First-principles data

We ran PET-OMAD-S (machine-learned potential) on TiMoN2 (space group P-6m2) and found that its G_VRH is 194.0 GPa, its VRH-averaged elastic modulus E is 478.1 GPa, its elastic constant C11 is 548.0 GPa, its elastic constant C12 is 160.5 GPa, its elastic constant C13 is 156.0 GPa and its elastic constant C33 is 641.6 GPa.